| Compound | Space group | System | Functional | Remark | Result |
|---|---|---|---|---|---|
| Al2PAs | P3m1 | +3.6% shear strain between [1-100] and [0001] | DFT (PBEsol) | - | harmonic mean of the directional hole effective masses 0.327 mₑ; E$_{strained}$ − E$_{unstrained}$ 2.894 meV per atom; stress in shear 1.186 GPa |
| Fe$_4$CoNi$_3$ | P4mm | - | DFT (PBEsol) | - | formation enthalpy 0.02 eV/atom |
| InAlPAs | Pmm2 | - | DFT (r2SCAN) | - | calculated electronic band gap 1.51 eV |
| SrMnIn$_2$ | I4/mmm | - | DFT (LDA) | not the ground state | formation enthalpy 0.11 eV/atom |